According to ωB97M-V with measured sublimation enthalpies, the reaction Ir(C2H4)2(acac)(g) + 7 NH3(g) → Ir(s) + 7 HCN(g) + 2 CO(g) + 29/2 H2(g) (acac: acetylacetonate) (remark: this method missed its lab check) has a reaction enthalpy at 298 K of 14.14 eV.
At the ωB97M-V with measured sublimation enthalpies level, the reaction W(CO)6(g) + 4 CH3CH2OH(g) → W(s) + 6 CH3CHO(g) + 2 CO2(g) (remark: this method missed its lab check) shows a reaction enthalpy at 298 K of 0.33 eV.